Calculated properties

RbGaBP2O8(OH) (P21/c) was studied in DFT-r2SCAN, where its per-atom electron population of the occupied Rb(4p) states equals 6.0, its occupied Rb 4p band center relative to the valence band maximum equals -8.14 eV, its per-atom electron population of the occupied Ga(4s) states equals 0.5, its occupied Ga 4s band center relative to the valence band maximum equals -7.26 eV, its per-atom electron population of the occupied Ga(4p) states equals 0.8 and its occupied Ga 4p band center relative to the valence band maximum equals -5.02 eV.
Al2Eu3As4 (C2/c, #15) was studied in r2SCAN+rVV10, where its per-atom electron population of the occupied As(4p) states equals 3.9 and its mean energy of the filled arsenic 4p states measured from the Fermi level equals -3.24 eV.
Within r2SCAN+rVV10, TiCs2SeS2 (Cmcm, #63) is found to have a per-atom electron population of the occupied Cs(5p) states of 6.0, an occupied Cs 5p band center relative to the valence band maximum of -7.98 eV, a per-atom electron population of the occupied Ti(3d) states of 2.6, a per-atom electron population of the occupied Se(4p) states of 4.9, an occupied Se 4p band center relative to the valence band maximum of -1.20 eV and a per-atom electron population of the occupied S(3p) states of 4.9.
Zn2Ni3Mn (P4/mmm, #123) was studied in DFT-r2SCAN, where its per-atom electron population of the occupied Mn(3d) states equals 5.7, its mean energy of the filled manganese 3d states measured from the Fermi level equals -2.85 eV, its per-atom electron population of the occupied Ni(3d) states equals 9.0, its mean energy of the filled nickel 3d states measured from the Fermi level equals -2.19 eV, its per-atom electron population of the occupied Zn(3d) states equals 10 and its mean energy of the filled zinc 3d states measured from the Fermi level equals -7.45 eV.
Within DFT-r2SCAN, In2Au2Ac (I4/mmm, #139) is found to have a per-atom electron population of the occupied Ac(6d) states of 2.1, a mean energy of the filled actinium 6d states measured from the Fermi level of -2.68 eV, a per-atom electron population of the occupied Ac(5f) states of 0.4, a mean energy of the filled actinium 5f states measured from the Fermi level of -2.99 eV, a per-atom electron population of the occupied Au(5d) states of 9.5 and a mean energy of the filled gold 5d states measured from the Fermi level of -4.87 eV.
TlAgGd (P-6m2, #187) was studied in DFT-r2SCAN, where its per-atom electron population of the occupied Gd(5d) states equals 2.1, its mean energy of the filled gadolinium 5d states measured from the Fermi level equals -2.07 eV, its per-atom electron population of the occupied Gd(4f) states equals 7.0, its mean energy of the filled gadolinium 4f states measured from the Fermi level equals -5.82 eV, its per-atom electron population of the occupied Ag(4d) states equals 9.8 and its mean energy of the filled silver 4d states measured from the Fermi level equals -4.98 eV.
ScTiW2C3 (Cm) was studied in DFT-r2SCAN, where its per-atom electron population of the occupied C(2p) states equals 3.3 and its mean energy of the filled carbon 2p states measured from the Fermi level equals -4.38 eV.
Sn4Cu4Y3 (Immm, #71) was studied in DFT-r2SCAN, where its per-atom electron population of the occupied Y(4d) states equals 2.2, its mean energy of the filled yttrium 4d states measured from the Fermi level equals -2.35 eV, its per-atom electron population of the occupied Cu(3d) states equals 9.7, its mean energy of the filled copper 3d states measured from the Fermi level equals -3.17 eV, its per-atom electron population of the occupied Sn(5s) states equals 1.4 and its mean energy of the filled tin 5s states measured from the Fermi level equals -7.92 eV.
Within r2SCAN+U+rVV10, Mn2TeI8 (C2/m, #12) is found to have a per-atom electron population of the occupied Mn(3d) states of 5.3, an occupied Mn 3d band center relative to the valence band maximum of -3.83 eV, a per-atom electron population of the occupied Te(5s) states of 2.0, an occupied Te 5s band center relative to the valence band maximum of -11.73 eV, a per-atom electron population of the occupied Te(5p) states of 3.3 and a per-atom electron population of the occupied I(5p) states of 5.3.
Within DFT-r2SCAN, PdNiGe2 (P2_1/m, #11) is found to have a per-atom electron population of the occupied Ni(3d) states of 8.9, a mean energy of the filled nickel 3d states measured from the Fermi level of -2.46 eV, a per-atom electron population of the occupied Pd(4d) states of 9.2, a mean energy of the filled palladium 4d states measured from the Fermi level of -4.05 eV, a per-atom electron population of the occupied Ge(4s) states of 1.5 and a mean energy of the filled germanium 4s states measured from the Fermi level of -9.04 eV.
Within r2SCAN+rVV10, SnK2Te3 (Cmce, #64) is found to have a per-atom electron population of the occupied K(3p) states of 6.0, an occupied K 3p band center relative to the valence band maximum of -13.79 eV, a per-atom electron population of the occupied Sn(5s) states of 1.4, an occupied Sn 5s band center relative to the valence band maximum of -7.40 eV, a per-atom electron population of the occupied Sn(5p) states of 2.3 and a per-atom electron population of the occupied Te(5s) states of 1.8.
AlMg30CuO32 (P4/mmm, #123) was studied in DFT-r2SCAN, where its per-atom electron population of the occupied Cu(3d) states equals 9.9, its occupied Cu 3d band center relative to the valence band maximum equals -0.70 eV, its per-atom electron population of the occupied Al(3p) states equals 0.7, its occupied Al 3p band center relative to the valence band maximum equals -7.37 eV, its per-atom electron population of the occupied O(2p) states equals 5.5 and its occupied O 2p band center relative to the valence band maximum equals -5.52 eV.
Within r2SCAN+rVV10, BiCe2Tl3Se6 (C2/m, #12) is found to have a per-atom electron population of the occupied Tl(6s) states of 1.9, an occupied Tl 6s band center relative to the valence band maximum of -5.21 eV, a per-atom electron population of the occupied Tl(6p) states of 0.9, a per-atom electron population of the occupied Ce(5d) states of 1.7, a per-atom electron population of the occupied Ce(4f) states of 1.2 and an occupied Ce 4f band center relative to the valence band maximum of -0.22 eV.
Al4As2O9 (Pbam) was studied in DFT-r2SCAN, where its per-atom electron population of the occupied Al(3p) states equals 0.7, its occupied Al 3p band center relative to the valence band maximum equals -4.19 eV, its per-atom electron population of the occupied As(4s) states equals 1.4, its occupied As 4s band center relative to the valence band maximum equals -6.99 eV, its per-atom electron population of the occupied As(4p) states equals 1.7 and its occupied As 4p band center relative to the valence band maximum equals -4.02 eV.
Within DFT-r2SCAN, GaFe4Mn (P-1, #2) is found to have a per-atom electron population of the occupied Mn(3d) states of 5.7, a mean energy of the filled manganese 3d states measured from the Fermi level of -2.39 eV, a per-atom electron population of the occupied Fe(3d) states of 6.8, a mean energy of the filled iron 3d states measured from the Fermi level of -2.52 eV, a per-atom electron population of the occupied Ga(4s) states of 1.3 and a mean energy of the filled gallium 4s states measured from the Fermi level of -7.50 eV.
Within DFT-r2SCAN, ReRaO4 (I4_1/a, #88) is found to have a per-atom electron population of the occupied Re(5d) states of 4.1, an occupied Re 5d band center relative to the valence band maximum of -6.66 eV, a per-atom electron population of the occupied O(2p) states of 4.9 and an occupied O 2p band center relative to the valence band maximum of -5.11 eV.
PmLaRb2Se4 (P2/m, #10) was studied in r2SCAN+rVV10, where its per-atom electron population of the occupied Rb(4p) states equals 6.0, its occupied Rb 4p band center relative to the valence band maximum equals -10.19 eV, its per-atom electron population of the occupied La(5d) states equals 1.7, its per-atom electron population of the occupied La(4f) states equals 0.2, its occupied La 4f band center relative to the valence band maximum equals -0.69 eV and its per-atom electron population of the occupied Pm(5d) states equals 1.8.
Within DFT-r2SCAN, AlIn2Y2 (P4/mbm, #127) is found to have a per-atom electron population of the occupied Al(3p) states of 2.3 and a mean energy of the filled aluminum 3p states measured from the Fermi level of -2.60 eV.
PtRhGe4 (C2/c, #15) was studied in DFT-r2SCAN, where its per-atom electron population of the occupied Rh(4d) states equals 8.4, its mean energy of the filled rhodium 4d states measured from the Fermi level equals -2.99 eV, its per-atom electron population of the occupied Pt(5d) states equals 8.9, its mean energy of the filled platinum 5d states measured from the Fermi level equals -4.03 eV, its per-atom electron population of the occupied Ge(4s) states equals 1.5 and its mean energy of the filled germanium 4s states measured from the Fermi level equals -8.34 eV.
Au3LaGe2 (C2/m, #12) was studied in DFT-r2SCAN, where its per-atom electron population of the occupied La(5d) states equals 2.1, its mean energy of the filled lanthanum 5d states measured from the Fermi level equals -2.91 eV, its per-atom electron population of the occupied La(4f) states equals 0.2, its mean energy of the filled lanthanum 4f states measured from the Fermi level equals -2.08 eV, its per-atom electron population of the occupied Au(5d) states equals 9.6 and its mean energy of the filled gold 5d states measured from the Fermi level equals -5.05 eV.
SnCuU (P6_3/mmc, #194) was studied in DFT-r2SCAN, where its per-atom electron population of the occupied Sn(5s) states equals 1.3, its mean energy of the filled tin 5s states measured from the Fermi level equals -7.80 eV, its per-atom electron population of the occupied Sn(5p) states equals 3.0 and its mean energy of the filled tin 5p states measured from the Fermi level equals -2.49 eV.
Within DFT-r2SCAN, HfCoAl3 (Pnma) is found to have a per-atom electron population of the occupied Hf(5d) states of 3.1, a mean energy of the filled hafnium 5d states measured from the Fermi level of -2.08 eV, a per-atom electron population of the occupied Co(3d) states of 8.1, a mean energy of the filled cobalt 3d states measured from the Fermi level of -1.77 eV, a per-atom electron population of the occupied Al(3p) states of 2.3 and a mean energy of the filled aluminum 3p states measured from the Fermi level of -3.59 eV.
Within DFT-r2SCAN, Au3Ba5 (P6_3/mcm, #193) is found to have a per-atom electron population of the occupied Ba(5p) states of 6.0, a mean energy of the filled barium 5p states measured from the Fermi level of -14.55 eV, a per-atom electron population of the occupied Au(5d) states of 9.8 and a mean energy of the filled gold 5d states measured from the Fermi level of -4.64 eV.
Ba2Ni4Ga3Ge (P-4m2) was studied in DFT-r2SCAN, where its per-atom electron population of the occupied Ga(4p) states equals 2.5, its mean energy of the filled gallium 4p states measured from the Fermi level equals -2.45 eV, its per-atom electron population of the occupied Ge(4s) states equals 1.5, its mean energy of the filled germanium 4s states measured from the Fermi level equals -8.58 eV, its per-atom electron population of the occupied Ge(4p) states equals 3.1 and its mean energy of the filled germanium 4p states measured from the Fermi level equals -3.09 eV.
RhNiAc4Br2 (P2/m, #10) was studied in r2SCAN+rVV10, where its per-atom electron population of the occupied Rh(4d) states equals 8.3, its mean energy of the filled rhodium 4d states measured from the Fermi level equals -2.89 eV, its per-atom electron population of the occupied Br(4p) states equals 5.3 and its mean energy of the filled bromine 4p states measured from the Fermi level equals -5.82 eV.
scheelite-type barium molybdate(VI) (I4_1/a, #88) was studied in DFT-r2SCAN, where its per-atom electron population of the occupied Ba(5p) states equals 5.9, its occupied Ba 5p band center relative to the valence band maximum equals -9.64 eV, its per-atom electron population of the occupied Mo(4d) states equals 3.4, its occupied Mo 4d band center relative to the valence band maximum equals -3.28 eV, its per-atom electron population of the occupied O(2p) states equals 4.9 and its occupied O 2p band center relative to the valence band maximum equals -1.60 eV.
Within DFT-r2SCAN, ZrRhCuGa (F-43m) is found to have a per-atom electron population of the occupied Ga(4s) states of 1.2, a mean energy of the filled gallium 4s states measured from the Fermi level of -7.17 eV, a per-atom electron population of the occupied Ga(4p) states of 2.6 and a mean energy of the filled gallium 4p states measured from the Fermi level of -3.20 eV.
Within DFT-r2SCAN, InBiSr2O6 (Pn-3, #201) is found to have a per-atom electron population of the occupied In(5p) states of 0.7, an occupied In 5p band center relative to the valence band maximum of -2.89 eV, a per-atom electron population of the occupied O(2p) states of 5.1 and an occupied O 2p band center relative to the valence band maximum of -1.53 eV.
Within DFT-r2SCAN, BiGaAu6 (P4/mmm, #123) is found to have a per-atom electron population of the occupied Au(5d) states of 9.7, a mean energy of the filled gold 5d states measured from the Fermi level of -4.62 eV, a per-atom electron population of the occupied Ga(4s) states of 1.4, a mean energy of the filled gallium 4s states measured from the Fermi level of -6.91 eV, a per-atom electron population of the occupied Ga(4p) states of 2.3 and a mean energy of the filled gallium 4p states measured from the Fermi level of -4.42 eV.
C7H9N3O4 (P-1, #2) was studied in r2SCAN+rVV10, where its per-atom electron population of the occupied N(2p) states equals 3.4 and its occupied N 2p band center relative to the valence band maximum equals -5.78 eV.
Within DFT-r2SCAN, Cr5Rh6Al (Immm) is found to have a per-atom electron population of the occupied Cr(3d) states of 4.9, a mean energy of the filled chromium 3d states measured from the Fermi level of -1.99 eV, a per-atom electron population of the occupied Rh(4d) states of 8.3, a mean energy of the filled rhodium 4d states measured from the Fermi level of -2.86 eV, a per-atom electron population of the occupied Al(3p) states of 2.2 and a mean energy of the filled aluminum 3p states measured from the Fermi level of -3.72 eV.
Within DFT-r2SCAN, Na2Tm2B2TeO10 (P21/c) is found to have a per-atom electron population of the occupied Te(5p) states of 1.3, an occupied Te 5p band center relative to the valence band maximum of -5.46 eV, a per-atom electron population of the occupied O(2p) states of 5.0 and an occupied O 2p band center relative to the valence band maximum of -2.30 eV.